First-principles data

crystal & space group & case & functional & remark & result \\
\hline
LiYOSe & P3m1 & - & DFT-PBE & - & directional harmonic mean hole mass ⟨1/mh*⟩⁻¹ 0.605 m0; GH 18.78 GPa; polycrystalline Young's modulus (Hill) 51.94 GPa; C11 114.1 GPa; C12 77.68 GPa \\
t-ZrO2 & - & -0.5% uniaxial strain along [001] & PW91 & doubtful & directional harmonic mean hole mass ⟨1/mh*⟩⁻¹ 1.488 m0 \\
GeTiO4 & P-421m & - & GLLB-SC & doubtful: the differences between the cells may be largely numerical noise or rounding & directional harmonic mean hole mass ⟨1/mh*⟩⁻¹ 3.435 m0 \\
CSiO4 & Cmmm & - & mBJ & - & directional harmonic mean hole mass ⟨1/mh*⟩⁻¹ 1.918 m0 \\